When a Zn atom (with a share of the trapped electrons; neighbours O at 2.00, 2.11 and 2.12 Å; nearest metal Zn at 2.53 Å; 1.54 Å from the defect) at an O vacancy holding one H (charge -1; as H on metal; the missing O was bonded to 3 In and 1 Zn; nearest metals Zn at 1.5 Å, Zn at 1.7 Å, Zn at 1.8 Å, Zn at 2.4 Å and Zn at 3.2 Å) in am-InGaZnO₄ is calculated with HSE06 on r2SCAN geometries (remark: such values missed their lab check; a learned potential made the glass; metals trap two of the electrons, and in HSE06 such forms are almost never as stable as charge +1; includes a lasting rearrangement of the glass), the ⁶⁷Zn quadrupolar coupling constant C_Q is -14.8 MHz and the quadrupolar asymmetry parameter ηQ is 0.51.